transition-state theory on PBEsol with r2SCAN+rVV10's prefactor gives a niobium adatom on copper (100) (remark: the same calculation in r2SCAN+rVV10 missed its lab check on barriers) a hopping rate per path in the easiest direction at 25 °C of 27 s⁻¹, a hopping rate per path in the easiest direction at 100 °C of 4500 s⁻¹, a hopping rate per path in the easiest direction at 250 °C of 1.5e+06 s⁻¹ and a hopping rate per path in the easiest direction at 400 °C of 3.8e+07 s⁻¹.
DD-r2SCAN predicts that Cu on Zn's site next to a vacancy of Zn in wurtzite ZnO (space group P63mc) (net spin 4 μB at charge +1 and 3 μB at charge 0) (remark: the spin is unsure; a lower electronic state was found; such values missed their lab check) has a vertical photoluminescence energy for electron capture at charge +1 of 1.49 eV, a vertical photoionisation energy for electron release from charge state 0 of 3.18 eV, an Eem^vert (h⁺ capture, initial q = 0) of 0.17 eV and a vertical excitation energy from the VBM to the defect level, initial charge state +1 of 1.86 eV.
DD-RSH-CAM gives an Au interstitial defect in Aurivillius-phase Ta2Bi2SrO9 (space group Cmc21, #36) (remark: a lower state may be missing; spin-orbit coupling matters here, and is left out; less sure for a partly filled d or f shell; this method missed its lab check) a (+/3+) transition level above the valence band of 1.96 eV, a (+/3+) transition level below the conduction band of 2.47 eV, a (-/+) transition level above the valence band of 3.82 eV and a (-/+) transition level below the conduction band of 0.61 eV.
r2SCAN molecular dynamics gives the recoil ejection of O from the surface of bare bixbyite Y2O3(111) (θ = 25° from the outward normal, φ random over open azimuths, highest atom O with 3 O-Y surface bonds, ER = 12.43 eV, 1.94 nm² cell, T = 0 K, one trajectory) an O rise (t = 52.48 fs) of 3.54 Å and an O rise (t = 64.73 fs) of 4.04 Å.
r2SCAN+rVV10 gives the removal of one surface atom as NH3(g) on GaN(0001) with 75% of the surface Ga atoms terminated by NH2 and 25% by NH3, after adsorption of 7.6 HCl/nm² (in-plane supercell area: 1.05 nm2) (remark: not checked against measurements; a rebuilt layer, which a real surface needn't reach; an upper bound; the polar slab has an unscreened field) a lowest-energy removal cost among the sites examined, any ligands taken off the surface of 1.08 eV.
B3LYP-D4/C-PCM predicts that the reaction of the F⁻ anion with SiF3–OSiH3 (model compound for SiO2) that cleaves the Si–O linkage in water (1 M etchant, no further explicit water, associative path) (remark: this method missed its lab check; rough, as its top isn't a saddle; with so few waters the barrier may be far off) has a free energy rise between the two structures that determine the ωB97M-V barrier (25 °C) of 160.0 kJ/mol.
hybrid DFT (HSE06) predicts that a pair made of a Zr atom occupying a Hf lattice site and a Ta atom occupying a Hf lattice site in ferroelectric orthorhombic HfO2 (charge -1, spin 1, about C1 symmetry, nucleus: Ta with 7 O at 2.12 to 2.30 Å, part of the defect and with the most spin) (remark: transition-metal guests' couplings missed their lab check; much of the isotropic part may be the PAW potential's error; the PAW potential made test molecules' isotropic parts too large; the electron may be partly the host's own; the orbital term is left out, and may be large; the isotropic part lacks core polarization; in a test radical the isotropic part was over 25% off the all-electron value) has an isotropic hyperfine interaction parameter for tantalum-181 of -446 MHz.
DD-RSH-CAM gives a Ta atom occupying a Cd lattice site in ordered Mg0.75Cd0.25Te (space group P-43m, #215) (alloy with ordered site occupancies) (remark: spin-orbit coupling matters here, and is left out; less sure for a partly filled d or f shell; a charge may not be stable) a (2+/3+) triple donor level above the valence band of 0.25 eV and a (2+/3+) triple donor level below the conduction band of 3.11 eV.
DFT (r2SCAN) gives an In atom (bonded to 5 O at 2.03 to 2.32 Å) in amorphous In2O3 (defect-free, quenched sample 7) (remark: such values missed their lab check, which had only other elements; a learned potential made the glass) a nuclear quadrupole interaction constant C_Q(¹¹⁵In) of -247 MHz and an EFG asymmetry parameter η of 0.55.
HSE06 on r2SCAN geometries gives an In atom (bonded to 5 O; to 4 O without the defect; 2.82 Å from the defect) at interstitial H (charge -1; as a hydroxyl; nearest metals Zn at 2.5 Å, Zn at 2.6 Å, Ga at 2.7 Å, In at 2.7 Å and In at 2.8 Å) in amorphous In-Ga-Zn oxide (In:Ga:Zn = 5:1:6) (remark: such values missed their lab check, which had only other elements; a learned potential made the glass; it may ionize in a larger cell; metals trap two of the electrons, and in HSE06 such forms are almost never as stable as charge +1; includes a lasting rearrangement of the glass) a nuclear quadrupole interaction constant C_Q(¹¹⁵In) of 142 MHz.
PBEsol ΔSCF on r2SCAN+rVV10 geometries gives a C atom (in C4H12HfN2; bonded to 3 H and N; one of 4 alike) of the adsorbed product of the step N-H* + N-Hf(NMe2)3* → (N)2Hf(NMe2)2* + HNMe2 (earlier: Hf(NMe2)4 binds at N-H and loses NMe2 as HNMe2) on β-Si3N4(0001) (6.0 NH2/nm², 6.0 NH/nm²) (0.67 nm⁻² coverage) (remark: not checked against measurements; the product may have lower forms) a carbon 1s core-electron binding-energy shift relative to C bonded to 3 H and N in gaseous Hf(NMe2)4, averaged over 8 such atoms of -1.16 eV.
r2SCAN+rVV10 gives a short-circuited stack of SrO-terminated SrRuO3(001) bottom electrode, tetragonal P4mm PbTiO3 (001) film and Al(001) top electrode (17 cation planes thick, ending in TiO2, cubic perovskite SrRuO3 and fcc Al strained to fit the film, abrupt single-domain model, polarized away from the top interface, at the interface that the polarization points away from) (remark: not checked against measurements; an electrode reconstructed) an interfacial separation (outermost film cations to first electrode plane) of 2.29 Å, an intralayer buckling of the electrode's 1st layer of 0.00 Å, a Bader charge summed over the near half of the electrode, per interface area of 7.02 e/nm², an average Bader charge per O atom in the film's outermost O layer of -1.43 e and a largest outward offset of the film's O from its terminal cation layer of 0.45 Å.
DFT (r2SCAN) gives Rh diffusion by exchange with a vacancy in WSi2 (space group I4/mmm, #139) (Si sublattice, paired with V_Si, rich limits at the elemental references or the onset of spontaneous vacancy formation, other compounds not considered) (remark: this method missed its lab check; may not be converged with the cell's size; an upper bound; diffusion in real samples may be far faster) a diffusion activation energy at the equilibrium vacancy concentration under W-rich conditions of 2.16 eV and a diffusion activation energy at the equilibrium vacancy concentration under Si-rich conditions of 2.63 eV.
r2SCAN+rVV10 predicts that 1L-MoS2 after adsorption of 2.9 H/nm² (in-plane supercell area: 1.40 nm2) (remark: a rebuilt layer, which a real surface needn't reach) has a ⟨q_Bader⟩, added H, CN_Mo = 2 of -0.26 e and a d_H-Mo (avg.), added H bound to 2 Mo of 1.863 Å.
DFT (r2SCAN) predicts that Li on Zn's site next to N on Se's site in zinc-blende ZnSe (space group F-43m) (charge -1, C3v symmetry, local vibrational mode: the 2nd highest of 3, shared by the defect's N and Li, 2-fold degenerate) (remark: the cell may be too small) has a ν_harm(¹⁵N) − ν_harm(¹⁴N) for isotopic substitution of the defect N of -4.4 cm⁻¹ and a Δω_harm (⁷Li → ⁶Li at the defect) of 13.0 cm⁻¹.
PBEsol on r2SCAN geometries gives Os diffusion by exchange with a vacancy in AlRh (space group Pm-3m, #221) (on the Rh sublattice, in a pair with one Rh vacancy) (remark: not checked against measurements; activation energies built on it missed their lab check) a migration energy for three-dimensional diffusion of 4.60 eV and a highest saddle-point energy for solute jumps, relative to the most stable solute–vacancy pair of 4.60 eV.